{"formula": "V_O + H near the interface of o-Hf0.5Zr0.5O2(100) on amorphous SiO2", "case": "3.0 Å into the orthorhombic Hf0.5Zr0.5O2 from interface 1", "xc": "TASK", "remark": "one site in one model; includes a wider rearrangement of the stack; the same calculation in HSE06 missed its lab check", "transition level above valence band of orthorhombic Hf0.5Zr0.5O2 (0/-1) [eV]": 4.57}
{"formula": "O vacancy with 2 N in place of 2 O beside it near the interface of orthorhombic Hf0.5Zr0.5O2(100) on amorphous Al2O3", "case": "0.7 Å into the amorphous Al2O3 from interface 1", "xc": "HSE06", "remark": "one site in one model; this method missed its lab check", "transition level above valence band of orthorhombic Hf0.5Zr0.5O2 (+2/0) [eV]": 2.53}